Calculated properties

r²SCAN+rVV10 predicts that FeCo2Pb (Fm-3m) (on the lattice of FeCo2Ge) has a near-Fermi-level density of states (DOS, window half-width ≈ 0.2 eV) of 0.647 states/eV per atom, an average Fermi velocity of 3.178 10⁵ m/s, an electron spin polarization in an energy window around E_F of -59.58 % and a largest atomic spin magnetic moment of 3.072 μ_B. BEEF-vdW predicts that AlGa₂AsSb₂ (P3m1) (uniaxial [0001] strain of +0.75%) has a near-Fermi-level density of states (DOS, window half-width ≈ 0.2 eV) of 0.043 states/eV per atom, a strain energy of 0.419 meV atom⁻¹ and a uniaxial stress σ (positive in tension) of 0.690 GPa. AM05 gives Ag₂MgBaSi (I-4m2) (cell parameters taken from BaMgAg₂Al) a near-Fermi-level density of states (DOS, window half-width ≈ 0.2 eV) of 0.459 states/eV per atom. DFT (LDA) predicts that HfMoSe2Te2 (P-6m2) has a near-Fermi-level density of states (DOS, window half-width ≈ 0.2 eV) of 0.419 states/eV per atom. DFT (LDA) gives AlCoRuHf (F-43m) (cell parameters taken from HfRuIrAl) a near-Fermi-level density of states (DOS, window half-width ≈ 0.2 eV) of 0.131 states/eV per atom and a largest atomic spin magnetic moment of 0.000 μ_B. rVV10 predicts that VS₂ (R-3m) has a near-Fermi-level density of states (DOS, window half-width ≈ 0.2 eV) of 0.547 states/eV per atom, an average Fermi velocity of 3.183 10⁵ m/s, an electron spin polarization in an energy window around E_F of 2.63 % and a largest atomic spin magnetic moment of 0.564 μ_B. hybrid DFT (HSE06) predicts that CdGe₃C₂ (P3m1) (under 5 GPa) has a near-Fermi-level density of states (DOS, window half-width ≈ 0.2 eV) of 0.211 states/eV per atom. WC predicts that A15 V₃Si has a near-Fermi-level density of states (DOS, window half-width ≈ 0.2 eV) of 1.571 states/eV per atom. mBEEF gives BaPt2Au4 (I4/mmm) a near-Fermi-level density of states (DOS, window half-width ≈ 0.2 eV) of 0.412 states/eV per atom. HISS predicts that Cu₆YSb (P4/mmm) has a near-Fermi-level density of states (DOS, window half-width ≈ 0.2 eV) of 0.326 states/eV per atom. DFT (r2SCAN) predicts that Zr2Sn (I4/mcm) has a near-Fermi-level density of states (DOS, window half-width ≈ 0.2 eV) of 0.449 states/eV per atom. optPBE-vdW gives Ir₂ZrSSe₅ (Cm) a near-Fermi-level density of states (DOS, window half-width ≈ 0.2 eV) of 0.501 states/eV per atom. DFT (LDA) predicts that SnInSb (P3m1) (uniaxial [0001] strain of -0.75%) has a near-Fermi-level density of states (DOS, window half-width ≈ 0.2 eV) of 0.405 states/eV per atom, a strain energy of 0.069 meV atom⁻¹ and a uniaxial stress σ (positive in tension) of -0.295 GPa. DFT (PBEsol) predicts that RhTa (P4/mmm) has a near-Fermi-level density of states (DOS, window half-width ≈ 0.2 eV) of 0.731 states/eV per atom, an average Fermi velocity of 6.361 10⁵ m/s, a Hill shear modulus of 96.55 GPa, a Hill-averaged Young's modulus of 257.9 GPa, a single-crystal elastic constant C11 of 425.2 GPa and a single-crystal elastic constant C12 of 150.4 GPa. DFT (LDA) gives RuCu8 (I4/mmm) (on the lattice of RuNi8) a near-Fermi-level density of states (DOS, window half-width ≈ 0.2 eV) of 0.635 states/eV per atom. DFT (PBEsol) gives Nb4TiN5 (Amm2) a near-Fermi-level density of states (DOS, window half-width ≈ 0.2 eV) of 0.389 states/eV per atom, a Hill shear modulus of 209.0 GPa, a Hill-averaged Young's modulus of 515.5 GPa, a ν_H of 0.233, a polycrystalline P-wave velocity of 8.775 km/s and a transverse elastic wave velocity in the polycrystal of 5.176 km/s. DFT (LDA) predicts that HfS (F-43m) has a near-Fermi-level density of states (DOS, window half-width ≈ 0.2 eV) of 1.138 states/eV per atom, an average Fermi velocity of 3.267 10⁵ m/s and a structural energy difference relative to the P-6m2 form of 887.1 meV atom⁻¹. hybrid DFT (HSE06) predicts that Ti3Sn (Pmmn) has a near-Fermi-level density of states (DOS, window half-width ≈ 0.2 eV) of 0.783 states/eV per atom. mBEEF predicts that Pb₂GeSn (Pmm2) (under 4.5 GPa) has a near-Fermi-level density of states (DOS, window half-width ≈ 0.2 eV) of 0.193 states/eV per atom. WC predicts that MnP-type WP (Pnma) (+3% biaxial strain parallel to (001)) has a near-Fermi-level density of states (DOS, window half-width ≈ 0.2 eV) of 0.471 states/eV per atom. rSCAN predicts that NiAlRu₂ (Pmm2) has a near-Fermi-level density of states (DOS, window half-width ≈ 0.2 eV) of 0.616 states/eV per atom and an average Fermi velocity of 3.459 10⁵ m/s. DFT (PBEsol) gives NiAs-type SnCu (P63/mmc) (+3% shear strain between [0001] and [11-20]) a near-Fermi-level density of states (DOS, window half-width ≈ 0.2 eV) of 0.331 states/eV per atom, an average Fermi velocity of 11.43 10⁵ m/s, a strain energy of 2.748 meV atom⁻¹ and a shearing stress (τ) of 1.640 GPa. rev-vdW-DF2 predicts that AlCuPt₂ (P4/mmm) has a near-Fermi-level density of states (DOS, window half-width ≈ 0.2 eV) of 0.183 states/eV per atom and an average Fermi velocity of 5.694 10⁵ m/s. HSE03+SOC gives ZnPtSi (P4/nmm) a near-Fermi-level density of states (DOS, window half-width ≈ 0.2 eV) of 0.331 states/eV per atom. DFT (PBEsol) gives CuIrHf (Cmcm) (-0.8% biaxial strain parallel to (010)) a near-Fermi-level density of states (DOS, window half-width ≈ 0.2 eV) of 0.561 states/eV per atom, a strain energy of 1.878 meV atom⁻¹ and a ⟨σ_∥⟩ (tension positive) of -2.431 GPa. DFT (r2SCAN) predicts that Cd₄SnSe₄Te (R3m) (cell parameters taken from SnGe₄Se₄Te) has a near-Fermi-level density of states (DOS, window half-width ≈ 0.2 eV) of 0.130 states/eV per atom. DFT (LDA) gives SnAl₄Co₅ (P4/mmm) a near-Fermi-level density of states (DOS, window half-width ≈ 0.2 eV) of 0.530 states/eV per atom. r²SCAN+SOC gives CaMgAu2Ga (I-4m2) a near-Fermi-level density of states (DOS, window half-width ≈ 0.2 eV) of 0.451 states/eV per atom. hybrid DFT (HSE06) gives AuPt₅ (P-62m) (cell parameters taken from Pt₅Cu) a near-Fermi-level density of states (DOS, window half-width ≈ 0.2 eV) of 1.169 states/eV per atom. DFT (r2SCAN) gives NbCoRuSi2 (I-4m2) (on the lattice of NbCoNiSi2) a near-Fermi-level density of states (DOS, window half-width ≈ 0.2 eV) of 0.618 states/eV per atom. DFT (LDA) gives Pt₂Mn (Immm) (remark: not the ground state) a near-Fermi-level density of states (DOS, window half-width ≈ 0.2 eV) of 1.237 states/eV per atom, an average Fermi velocity of 3.295 10⁵ m/s, an electron spin polarization in an energy window around E_F of 46.17 % and a largest atomic spin magnetic moment of 3.289 μ_B. rVV10 predicts that Ca2Ge4AsP3 (Pm) (+4.5% shear strain between [010] and [001]) has a near-Fermi-level density of states (DOS, window half-width ≈ 0.2 eV) of 0.064 states/eV per atom, a strain energy of 6.727 meV atom⁻¹ and a shearing stress (τ) of 2.123 GPa.